Simulation summary

eta-manganese(II) nitride, (101) surface, d$_{slab}$ = 5.4 Å; DFT (r2SCAN) (remark: not the ground state; doubtful: the cell's symmetry or starting geometry may have kept it from a lower structure); nearest-neighbor distance averaged over all atoms: 1.869 Å; separation of the film's two opposite outermost atomic planes: 4.404 Å; minimum atomic pair distance r$_{min}$: 1.779 Å
ScPd$_7$Ga$_2$ (I4/mmm), (100) surface, d$_{slab}$ = 4.0 Å; DFT (r2SCAN); nearest-neighbor distance averaged over all atoms: 2.538 Å; separation of the film's two opposite outermost atomic planes: 2.202 Å; minimum atomic pair distance r$_{min}$: 2.485 Å
Ca$_5$Ag$_4$Zn (P4/mmm), (101) surface, d$_{slab}$ = 14.3 Å; DFT (r2SCAN); nearest-neighbor distance averaged over all atoms: 3.079 Å; separation of the film's two opposite outermost atomic planes: 13.74 Å; minimum atomic pair distance r$_{min}$: 2.934 Å
YCuOSe (P4/nmm), (100) surface, d$_{slab}$ = 3.8 Å; hybrid DFT (HSE06); nearest-neighbor distance averaged over all atoms: 2.254 Å; separation of the film's two opposite outermost atomic planes: 2.841 Å; minimum atomic pair distance r$_{min}$: 2.116 Å
Au$_2$InSn (Pmmn), (100) surface, d$_{slab}$ = 6.4 Å; DFT (r2SCAN); nearest-neighbor distance averaged over all atoms: 2.775 Å; separation of the film's two opposite outermost atomic planes: 4.390 Å; minimum atomic pair distance r$_{min}$: 2.737 Å
ZrPt$_8$ (I4/mmm), (110) surface, d$_{slab}$ = 11.9 Å; DFT (r2SCAN); nearest-neighbor distance averaged over all atoms: 2.752 Å; separation of the film's two opposite outermost atomic planes: 9.902 Å; minimum atomic pair distance r$_{min}$: 2.721 Å
VSnS4 (P21/c), (001) surface, 12.4 Å film; DFT-PBEsol; nearest-neighbor distance averaged over all atoms: 2.262 Å; separation of the film's two opposite outermost atomic planes: 12.28 Å; minimum atomic pair distance r$_{min}$: 2.092 Å
Cd$_2$HgO$_3$ (R$\bar{3}$m), (10$\bar{1}$0) surface, d$_{slab}$ = 4.9 Å; DFT (r2SCAN); nearest-neighbor distance averaged over all atoms: 2.047 Å; separation of the film's two opposite outermost atomic planes: 6.405 Å; minimum atomic pair distance r$_{min}$: 1.911 Å
Rh$_2$NiIn$_3$ (P$\bar{3}$m1), (10$\bar{1}$0) surface, d$_{slab}$ = 11.6 Å; DFT (r2SCAN); nearest-neighbor distance averaged over all atoms: 2.650 Å; separation of the film's two opposite outermost atomic planes: 10.48 Å; minimum atomic pair distance r$_{min}$: 2.482 Å
PdZnF$_6$ (R$\bar{3}$), (11$\bar{2}$0) surface, d$_{slab}$ = 5.0 Å; DFT (r2SCAN); nearest-neighbor distance averaged over all atoms: 1.911 Å; separation of the film's two opposite outermost atomic planes: 4.257 Å; minimum atomic pair distance r$_{min}$: 1.866 Å
SrS2O6 (R3), sheet, 1 layer; HSE06+D3; nearest-neighbor distance averaged over all atoms: 1.563 Å; distance between the outermost atomic planes: 2.846 Å; lattice constant a: 5.940 Å
TiTa$_2$NbC$_4$ (P4mm), (110) surface, d$_{slab}$ = 6.6 Å; DFT (r2SCAN); nearest-neighbor distance averaged over all atoms: 2.136 Å; separation of the film's two opposite outermost atomic planes: 4.584 Å; minimum atomic pair distance r$_{min}$: 2.074 Å